Computed values

* bare (110)-oriented molybdenum surface, C atom (bonded to H and 2 C, and to Mo of the surface; C-C 1.45 Å, C-surface Mo 2.20 Å; one of 3 alike) of intact adsorbed aniline, adsorbate coverage of 0.89 per nm²: RPBE ΔSCF on r²SCAN+rVV10 geometries (remark: not checked against measurements) core-level C 1s binding-energy shift (relative to C bonded to H and 2 C in gaseous aniline, 1.39 and 1.40 Å from its heavy neighbours, after adding the adsorbate-free surface's work function) -1.04 eV
* α-cristobalite SiO2(101) surface with 4.9 single silanol groups per nm², C atom (in a molecule with no bond to the surface; bonded to H and 2 C; one of 2 alike) of intact adsorbed pyrrole, adsorbate coverage of 0.61 per nm²: HSE06 ΔSCF on r²SCAN+rVV10 geometries (remark: not checked against measurements) core-level C 1s binding-energy shift (relative to C bonded to H and 2 C in gaseous pyrrole) 0.00 eV
* bare (111)-oriented copper surface, C atom (bonded to 2 H, C and Ga; one of 3 alike) of intact adsorbed GaEt3, adsorbate coverage of 1.14 per nm²: RPBE ΔSCF on r²SCAN+rVV10 geometries (remark: not checked against measurements) core-level C 1s binding-energy shift (relative to C bonded to 2 H, C and Ga in gaseous GaEt3, after adding the adsorbate-free surface's work function) -1.78 eV
* (-111)-oriented monoclinic HfO2 after surface hydroxylation (2.3 × 10¹⁴ terminal and 2.3 × 10¹⁴ bridging OH groups/cm²), C atom (bonded to 3 H and C) of intact adsorbed BuNH2, adsorbate coverage of 0.76 per nm²: PBEsol ΔSCF on r²SCAN+rVV10 geometries (remark: not checked against measurements) core-level C 1s binding-energy shift (relative to C bonded to 3 H and C in gaseous BuNH2) -0.49 eV